Within r²SCAN+D4, Cu8SeO3 in F-43m, #216 is found to have a formation energy of -0.2 eV/atom.
Within DFT-LDA, alpha-tin selenide is found to have a formation energy of -0.4 eV/atom. Experimentally, it has a formation enthalpy of -94.1 kJ/mol, or -0.488 eV/atom (298 K).
Within rVV10, Hf3ZrS2Se4Te2 in Cm, #8 is found to have a formation energy of -1.2 eV/atom.
Os3RuSe8 in R-3, #148 was studied in mBEEF (remark: doubtful: it includes the strain energy of another functional's geometry), where its formation energy equals -0.2 eV/atom.
Within r²SCAN+rVV10, Ga5Al3N8 in R3m (remark: doubtful: it includes the strain energy of another functional's geometry) is found to have a formation energy of -1.1 eV/atom.
Within r²SCAN+rVV10, GaAl2InAs2PSb in Pm, #6 (remark: doubtful: it includes the strain energy of another functional's geometry) is found to have a formation energy of -0.4 eV/atom.
ZrPdP in P-62m, #189 was studied in vdW-DF-C09, where its formation energy equals -1.2 eV/atom.
Within MS2, MgHgS2 in I41/amd (remark: doubtful: it includes the strain energy of another functional's geometry) is found to have a formation energy of -0.8 eV/atom.
Within rev-vdW-DF2, AuGaSe2 in P-4m2, #115 is found to have a formation energy of -0.2 eV/atom.
Within r2SCAN meta-GGA, Ti4InMgC2 in P-6m2, #187 is found to have a formation energy of -0.7 eV/atom.
PbGe5 in Imm2, #44 was studied in SevenNet-0 (machine-learned potential), where its formation energy equals 0.1 eV/atom.
Within DFT-LDA, Cd2InAl3O8 in R-3m, #166 is found to have a formation energy of -2.7 eV/atom.
ZrTi2Cu in P4/mmm, #123 was studied in r²SCAN+rVV10, where its formation energy equals 0.0 eV/atom.
Nb3Sn2S5Se5 in P3m1, #156 was studied in r²SCAN+D3(BJ), where its formation energy equals -0.8 eV/atom.
Within TM, FeCo2Zn in Fm-3m, #225 is found to have a formation energy of -0.1 eV/atom.
Within r2SCAN meta-GGA, TlSeO3F in P2_1/m, #11 is found to have a formation energy of -1.1 eV/atom.
AgZnSbO4 in I-4, #82 was studied in HSE06 hybrid DFT, where its formation energy equals -1.0 eV/atom.
Within r2SCAN meta-GGA, Sc4InGaN6 in P2/m, #10 is found to have a formation energy of -1.4 eV/atom.
Within r2SCAN meta-GGA, KRb3I4Br2Cl2 in P1, #1 is found to have a formation energy of -1.5 eV/atom.
ZrTaIr6 in P4/mmm was studied in DFT-LDA (remark: doubtful: it includes the strain energy of another functional's geometry), where its formation energy equals -0.7 eV/atom.
Ca4H3F5 in P-43m, #215 was studied in MS2, where its formation energy equals -2.7 eV/atom.
K2BaTa2O7 in I4/mmm, #139 was studied in DFT (PBEsol), where its formation energy equals -2.8 eV/atom.
YRuAl2 in Cmcm, #63 was studied in HSE06 hybrid DFT, where its formation energy equals -0.7 eV/atom.
Within HSE06 hybrid DFT, Ti6GaN in R-3, #148 (remark: doubtful: it includes the strain energy of another functional's geometry) is found to have a formation energy of -0.7 eV/atom.